DFT results

We ran r2SCAN+D4 on Ge$_6$As$_2$P$_6$Se$_3$ in P31m and found that its formation enthalpy is 0.0 eV atom⁻¹.
We ran r2SCAN on Ni$_3$ZnGa$_2$ in P6/mmm and found that its volume is 14 Å^3/atom.
When Ba4BiZr2SbO12 in R3 is calculated with HSE06, the calculated minimum direct band gap is 4.24 eV and the calculated E$_g$ (with SOC) is 3.69 eV.
We ran r2SCAN+rVV10 on the Ta$_2$PdSe$_6$ (20-1) surface in C2/m and found that its vacuum work function is 5.2 eV.
We ran r2SCAN on tricobalt phosphide in P4/nmm (remark: the magnetic order is undecided) and found that its magnetic moment is 0.5 μB per atom.
We ran r2SCAN on NbGe in Pnma and found that its crystal density is 8.24 g/cm³, its cohesive energy (E$_{coh}$) is 5.43 eV atom⁻¹ and its D(E$_F$) is 0.74 per eV per atom.
When CoNiAs4 in P21/c is calculated with r2SCAN, the bulk modulus K is 133 GPa.
When GeAs2Te2Se2 in R-3m is calculated with r2SCAN+D4, the formation enthalpy is -0.1 eV atom⁻¹.
When the MoAl$_2$ (0001) surface in P6$_2$22 is calculated with r2SCAN, the γ$_{surf}$ is 1.9 J m-2.
When Ra3Ti2SnO9 in P-3m1 (start: r²SCAN, carriers: holes) is calculated with G0W0 from r2SCAN, with spin-orbit coupling where it matters, at 300 K, the G0W0 hole density-of-states effective mass is 1.42 m0.
We ran r2SCAN on the PdZnAs (110) surface in F-43m and found that its vacuum work function is 4.9 eV.
When Y$_5$ZnSe$_4$ in I4/m is calculated with r2SCAN, with independent particles, the optical constant k of the film at 365 nm is 1.08 and the index of refraction of the film at 365 nm is 1.86.